Computed values

crystal	space group	theory	remark	bulk modulus [GPa]	expt.
MnNiAl$_{4}$	I4/mmm	SevenNet-0 (machine-learned potential)	-	126	-
CdF2	P42/mnm	DFT (PBEsol)	doubtful	87	CdF2 (fluorite, Fm-3m): bulk modulus 100.56 GPa (295 K, isothermal, ultrasonic pulse)